ScPtAgZn, (110) slab, approx. thickness 9 Å, Au instead of the outermost Ag
functional: HSE06 hybrid DFT
remark: doubtful
mean density of states in a window of roughly ±0.2 eV centred on EF: 0.358 states/eV per atom

SrMg2In6 (Immm), (100) surface, 6.7 Å film
functional: r2SCAN meta-GGA
remark: doubtful: the cells may differ in a second way, such as a distortion that only some of them made, so their differences needn't come from the stated change
mean density of states in a window of roughly ±0.2 eV centred on EF: 0.532 states/eV per atom